{"compound": "Cu₃I₂Cl", "space_group": "C2/m", "method": "HSE06+D3", "net magnetization [Bohr magnetons per atom]": 0.00}
{"compound": "CeTiS₂", "space_group": "P-3m1", "method": "DFT (PBE)", "net magnetization [Bohr magnetons per atom]": 0.00}
{"compound": "SrLa₂Ga₂O₇", "space_group": "I4/mmm", "method": "r²SCANh", "net magnetization [Bohr magnetons per atom]": 0.00}
{"compound": "Tl₆GeI₁₀", "space_group": "P-31c", "method": "r²SCAN+rVV10", "net magnetization [Bohr magnetons per atom]": 0.00}
{"compound": "YCuGe", "space_group": "P6₃mc", "method": "DFT (PBE)", "net magnetization [Bohr magnetons per atom]": 0.00}
{"compound": "Zr₂ZnB₂", "space_group": "P6₃/mmc", "method": "DFT (r2SCAN)", "net magnetization [Bohr magnetons per atom]": 0.00}
{"compound": "Ta3Ni2C3", "space_group": "P4/nmm", "method": "DFT (r2SCAN)", "net magnetization [Bohr magnetons per atom]": 0.00}
{"compound": "KRu₂As₂", "space_group": "I4/mmm", "method": "r²SCAN+rVV10", "net magnetization [Bohr magnetons per atom]": 0.00}